Calculations on a surface Mo atom (bonded to H and 10 Mo, and to Hf of the adsorbate; 0.1 Å above the adsorbate-free surface's top heavy atom) beside reacted HfCp2Me2 (split into C11H13Hf (on Mo) and CH3 (on Mo)) on pristine Mo(110) (coverage = 0.89/nm2) with PBEsol ΔSCF on r2SCAN+rVV10 geometries (remark: its lab check passed, but had no case like this; other products may be lower) yield a BE(Mo 3d5/2) relative to the Fermi edge with single-line experimental calibration of 227.80 eV and a Mo 3d5/2 chemical shift referenced to the substrate's own Mo 3d5/2 line of -0.09 eV.